First-principles data

ZnWO4 in P2/c was studied in HSE06@PBE, where its calculated Eg equals 4.7 eV. Within DFT-PBEsol, Pd3PtGe2Si2 in Pm, #6 is found to have a formation enthalpy of -0.6 eV per atom. Within DFT (LDA), the ZnGePAs(11-20) surface in R3m, #160 (slab thickness = 7.8 Å) (remark: doubtful: it includes the strain energy of another functional's geometry) is found to have a surface energy of 0.8 J/m^2. Within DFT-PBEsol, the (10-10) facet of Li2SnF6 (lithium hexafluorostannate) in P-31m, #162 (slab thickness = 17.5 Å) is found to have an E_vac − E_VBM of 8.8 eV. Within DFT-PBEsol, neutral antisite Si on the Li sublattice (Si_Li) (13-fold site) in Li2Si in R-3m, #166 (supercell of 24 atoms) is found to have an average outward breathing displacement of the defect's nearest neighbours of -0.051 Å and a largest displacement of a host atom of 1.103 Å. Within DFT-PBE, the ordered Sc0.6In0.2Al0.2N(110) surface in I4mm, #107 (slab thickness = 6.7 Å) is found to have an E_vac − E_VBM of 3.6 eV. Within HSE06@PBE, the (11-20) facet of Ca2NF (calcium nitride fluoride) in R-3m, #166 (slab thickness = 3.5 Å) is found to have a calculated Eg of 1.6 eV. When bulk CdTe (sphalerite, F-43m) is measured, the band gap is 1.5 eV (at Γ). Within HSE06@PBE, the (110) surface of zinc-blende CdTe in F-43m (13.8 Å film) is found to have a calculated Eg of 2.0 eV. Within SCAN, Ba-site Ca (Ca_Ba) in ordered Ba0.5Sr0.5TiO3 in Cm, #8 (sublattice concentration 1/4) (remark: doubtful: it includes the strain energy of another functional's geometry) is found to have a substitution energy E_sub of 0.2 eV. Within rev-vdW-DF2, a neutral missing S atom (v_S) (next to 3 Mo) in ordered W0.5Mo0.5STe in P3m1, #156 (24-atom simulation cell, with respect to the elemental phases) is found to have a ΔEf of 3.6 eV. A neutral missing Zn atom (v_Zn) in wurtzite zinc oxide in P63mc, #186 (supercell of 36 atoms) was studied in DFT-PBEsol (remark: doubtful: the moment doesn't fit the electron count, so bands are partly filled on this k-mesh), where its M_tot per cell equals 1.496 μB and its largest atomic spin magnetic moment equals 0.171 μB. In the lab, PtSi (Pnma) shows a work function of 5.4 eV (300 K). Within DFT-PBE, the orthorhombic platinum silicide(100) surface (slab thickness = 11.1 Å) is found to have a WF of 5.0 eV.